{"compound": "SiH₃F adsorbed on the (101̄2) facet of TaSi₂ with Si as the terminating layer", "method": "RPBE//rev-vdW-DF2", "remark": "the same calculation in rev-vdW-DF2 missed its lab check; some starts fell apart, so it may be short-lived", "energy of adsorption (negative = exothermic) [eV]": -0.32, "ΔEf (vs. HF(g), SiH₄(g), H₂(g)) [eV]": -1.30}
{"compound": "HfCl4 adsorbed on bare bixbyite Y2O3(111)", "system": "coverage 0.52 per nm², intact", "method": "rev-vdW-DF2//r2SCAN+rVV10", "remark": "not checked against measurements; at best metastable, as a reacted form is lower in r2SCAN+rVV10", "adsorption energy, defined as E(adsorbate/surface) − E(surface) − E(free adsorbate) [eV]": -3.41}
{"compound": "atomic O adsorbed on α-quartz SiO2(10-10) with 7.6 vicinal silanols per nm²", "system": "areal density of adsorbates: 0.76 nm⁻²", "method": "HSE06-D3//r2SCAN+rVV10", "remark": "the same calculation in r2SCAN+rVV10 missed its lab check; at best metastable, as a reacted form is lower in r2SCAN+rVV10; a bond of the surface opens", "adsorption energy, defined as E(adsorbate/surface) − E(surface) − E(free adsorbate) [eV]": -0.94, "adsorption energy with respect to 1/2 O₂(g) [eV]": 1.78}
{"compound": "MeOH adsorbed on bare hexagonal La2O3(0001)", "system": "molecular adsorption, coverage 0.83 nm⁻²", "method": "ωB97M-V//r2SCAN+rVV10", "remark": "at best metastable, as a reacted form is lower in r2SCAN+rVV10", "adsorption energy, defined as E(adsorbate/surface) − E(surface) − E(free adsorbate) [eV]": -0.77}
{"compound": "SiMe3(NHSiMe3) adsorbed on amorphous Si2N2O with 1.7 NH2, 3.4 OH and 3.4 NH per nm²", "system": "molecular adsorption, coverage 0.85 nm⁻²", "method": "RPBE-D3//r2SCAN+rVV10", "remark": "not checked against measurements; one small patch, and a learned potential made the glass; the surface is metastable, as it has a lower form", "adsorption energy, defined as E(adsorbate/surface) − E(surface) − E(free adsorbate) [eV]": -0.90}
{"compound": "NO adsorbate on Ru(101̄5)", "method": "rev-vdW-DF2", "remark": "this method missed its lab check", "energy of adsorption (negative = exothermic) [eV]": -3.22, "ΔEf (vs. NH₃(g), H₂O(g), H₂(g)) [eV]": 0.99}
{"compound": "Al(NMe2)3 adsorbed on Si(100)-(2×1), with one H on each dimer atom", "system": "molecular adsorption, coverage 0.85 nm⁻²", "method": "rev-vdW-DF2//r2SCAN+rVV10", "remark": "not checked against measurements; counts from the monomer, though the vapour can be largely dimers; at best metastable, as a reacted form is lower in r2SCAN+rVV10", "adsorption energy, defined as E(adsorbate/surface) − E(surface) − E(free adsorbate) [eV]": -0.62}
{"compound": "ring fragment cyclo[CH₂CH₂CH₂CH₂CH₂] adsorbed on the Al-terminated RuAl(100) facet", "method": "r2SCAN+rVV10//rev-vdW-DF2", "remark": "the same calculation in rev-vdW-DF2 missed its lab check", "energy of adsorption (negative = exothermic) [eV]": -0.41, "ΔEf [CH₄(g)/H₂(g) reference] [eV]": 3.52}